1. Tl<sub>2</sub>ThTeO<sub>6</sub> (Fm-3m, No. 225): r2SCAN meta-GGA highest NQR line (O) 1.97 MHz
2. ScHf<sub>4</sub>TaGe<sub>4</sub> (P4/m, No. 83): r2SCAN meta-GGA highest NQR line (Ge) 5.46 MHz
3. Fr<sub>2</sub>LiEuBr<sub>6</sub> (Fm-3m, No. 225): r2SCAN+rVV10 highest NQR line (Br) 39.4 MHz
4. CdBeO<sub>2</sub> (I-42d, No. 122): r2SCAN meta-GGA highest NQR line (O) 0.289 MHz
5. K<sub>2</sub>PtPaO<sub>6</sub> (Fm-3m, No. 225): r2SCAN meta-GGA highest NQR line (O) 1.90 MHz
6. LiCaBiCl<sub>6</sub> (P-31c, No. 163): r2SCAN+rVV10 highest NQR line (Cl) 9.96 MHz
7. BiNaFr2I6 (Fm-3m, No. 225): r2SCAN+rVV10 highest NQR line (I) 179 MHz
8. Ba<sub>2</sub>DyBiO<sub>6</sub> (Fm-3m, No. 225): r2SCAN meta-GGA highest NQR line (O) 1.37 MHz
9. ScAg2Ga2 (R-3m): r2SCAN meta-GGA highest NQR line (Ga) 13.2 MHz
10. Sr<sub>2</sub>TiGeO<sub>6</sub> (Fm-3m, No. 225): r2SCAN meta-GGA highest NQR line (O) 1.35 MHz
11. Cs2RbIrCl6 (Fm-3m): r2SCAN+rVV10 highest NQR line (Cl) 18.1 MHz
12. YZn<sub>3</sub>Mn<sub>4</sub>O<sub>12</sub> (Im-3, No. 204): r2SCAN+U highest NQR line (O) 1.30 MHz
13. Cs<sub>2</sub>RbAlCl<sub>6</sub> (Fm-3m, No. 225): r2SCAN+rVV10 highest NQR line (Cl) 9.48 MHz
14. MgTiCuIn (P4mm, No. 99): r2SCAN meta-GGA highest NQR line (In) 18.1 MHz
15. K<sub>2</sub>GdIrO<sub>6</sub> (Fm-3m, No. 225): r2SCAN meta-GGA highest NQR line (O) 1.15 MHz
16. Ba<sub>2</sub>CaFeO<sub>6</sub> (Fm-3m, No. 225): r2SCAN+U highest NQR line (O) 1.25 MHz